DFT results

Crystal  Case  Theory  Nearest molecule-to-inhibitor H-H distance [angstrom]  Height of the precursor Mo atom above the topmost heavy atom of the undisturbed layer [angstrom]  net Bader charge on the adsorbed molecule [e]
bare W(110)  bis(ethylbenzene)molybdenum adsorbed on a full inhibitor layer of ethanol (bound by EtOH → C2H5O* + ½ H2; 6.7 per nm²), 1.48 nm² cell  r2SCAN+rVV10  2.18  3.7  0.02